Computed values

vdW-DF2 run on V₇Co (No. 139) finished: mean density of states in a window of roughly ±0.2 eV centred on EF = 1.032 states/eV per atom
r2SCAN meta-GGA run on Hf₃Cr₂C₂N₃ (No. 160) finished: mean density of states in a window of roughly ±0.2 eV centred on EF = 0.349 states/eV per atom, spin polarization near EF = 24.96 %, maximum site-projected spin moment = 2.398 μB
mBEEF run on rock salt mercury selenide (No. 225) finished: mean density of states in a window of roughly ±0.2 eV centred on EF = 0.525 states/eV per atom, avg. Fermi velocity vF = 6.265 10⁵ m/s
HSE06 hybrid DFT run on Sc8Si (I4/mmm), on the lattice of Hf8Si finished: mean density of states in a window of roughly ±0.2 eV centred on EF = 1.225 states/eV per atom
DFT (PBEsol) run on HfTiRuNi (No. 99) finished: mean density of states in a window of roughly ±0.2 eV centred on EF = 0.831 states/eV per atom, avg. Fermi velocity vF = 3.310 10⁵ m/s
LDA+U run on Eu₂ZnH₆ (No. 164) finished: mean density of states in a window of roughly ±0.2 eV centred on EF = 0.010 states/eV per atom, maximum site-projected spin moment = 6.733 μB
DFT-LDA run on rock salt mercury sulfide finished: mean density of states in a window of roughly ±0.2 eV centred on EF = 0.418 states/eV per atom, avg. Fermi velocity vF = 5.620 10⁵ m/s, energy per atom referenced to the P3221 structure = 38.99 meV/atom
TM run on Ca2Cu3AlSn4 (P-4m2), on the lattice of Ca2Cu3AlGe4 finished: mean density of states in a window of roughly ±0.2 eV centred on EF = 0.198 states/eV per atom